Simulation summary

With HSE06, we obtain for NaHgSbS₄ (I4̄) a calculated band gap of 2.71 eV.
Calculations on the calcium zinc selenide CaZn₃Se₄ (Pm) with r2SCAN yield a volume of 25.5 Å³ per atom.
Calculations on BeCd₂STe₂ (Cm) with PET-OMAD-S (machine-learned potential) yield an energy of formation of -0.47 eV per atom.
With MS1, we obtain for intermetallic RuCuGa₂ (P4/mmm) (constrained to the RuIrGa₂ lattice) (remark: doubtful) a mean Fermi velocity of 5.977 10⁵ m/s.
Calculations on intermetallic Ru₄PtAl₅ (P4/mmm) with optB88-vdW yield a density of states within about 0.2 eV of the Fermi level of 0.613 states/eV per atom.
With PBEsol, we obtain for antiperovskite Ba₃SnO (remark: without LO-TO splitting) a top optical phonon of 163 cm⁻¹.
With r2SCAN, we obtain for Zr4PtCu (Cmmm) a density of 8.745 g/cm³, a mean distance to the nearest neighbour of 2.875 Å, a lattice constant a of 4.639 Å, a lattice constant b of 11.01 Å, a lattice constant c of 4.637 Å and a mean distance from the Pt site to its 12 nearest neighbours of 3.011 Å.
With PET-OMat-S (machine-learned potential), we obtain for the rubidium yttrium thallium sulfide RbY₂TlS₄ (P6̄m2) a lowest optical phonon at the zone centre (negative if imaginary) of 37.79 cm⁻¹, a mean lattice thermal conductivity at 300 K of 1.640 W/(m K), a lattice thermal conductivity across the c axis at 300 K of 2.216 W/(m K), a lattice thermal conductivity along the c axis at 300 K of 0.488 W/(m K) and a mean lattice thermal conductivity at 300 K with a single isotope of each element of 1.647 W/(m K).